Computed values

Compound & Symmetry & Theory & Mixing enthalpy with respect to P21/c FeAsTe and P21/c FeAsSe [meV/atom] \\
\hline
ordered FeAsTe0.5Se0.5 & P-1 & r²SCAN & 18.82 \\